SevenNet-l3i5 (machine-learned potential) gives RbMn₅S₈ (C2/m) a bulk modulus of 10 GPa. PBEsol predicts that CaMgSb (I4/mmm) has a bulk modulus of 46 GPa. PET-OMat-S (machine-learned potential) predicts that MnCo₄Ni₈ (C2/m) has a bulk modulus of 171 GPa. PBEsol gives Tl₂HSBr (P2₁/m) a bulk modulus of 18 GPa. r2SCAN gives Ba3SrSeTe3 (Amm2) a bulk modulus of 33 GPa. PET-OMat-S (machine-learned potential) gives EuHg₃ (P6₃/mmc) (remark: not the ground state) a bulk modulus of 34 GPa. PBEsol predicts that Pd₆SnSb₂ (P6̄2m) has a bulk modulus of 155 GPa. r2SCAN gives Mg3CdHgSeTe4 (Cm) a bulk modulus of 40 GPa. PET-OMat-S (machine-learned potential) gives La₂Pt₃AgSi₄ (P4̄m2) a bulk modulus of 129 GPa. EAM (force field) gives TiAuAl (P6̄m2) (remark: doubtful: it relaxed to a cell whose proportions differ from the given one's by over 8%) a bulk modulus of 101 GPa. PET-OMat-S (machine-learned potential) gives Co₂Ni₄CuPt₃ (C2) a bulk modulus of 191 GPa. r2SCAN predicts that Sc3Sn (Pm-3m) has a bulk modulus of 67 GPa. PBEsol predicts that MgSc2Au (P4/mmm) has a bulk modulus of 83 GPa. MACE-MPA-0 (machine-learned potential) predicts that KCdSbCl₆ (P312) has a bulk modulus of 13 GPa. PET-OMat-S+D3(BJ) (machine-learned potential) gives Na5HCl4 (R-3m) a bulk modulus of 23 GPa. PET-OMat-S (machine-learned potential) gives BaPd₅Ga₂ (Immm) a bulk modulus of 88 GPa.